DFT results

N diffusion in bulk fcc Ag / RPBE (remark: the same calculation in r2SCAN missed its lab check) / migration barrier of interstitial N 0.50 eV
bare TiN(111), ending in Ti, recoil ejection of Ti from the surface, kick along the outward normal to the Ti atom, which has 3 Ti-N bonds to the surface and is outermost, 0.93 nm² cell at 0 K, one trajectory after a recoil of 7.34 eV / r²SCAN molecular dynamics / titanium height increase Δh at 93.53 fs 3.56 Å / titanium height increase Δh at 113.18 fs 4.02 Å / titanium height increase Δh at 138.44 fs 4.54 Å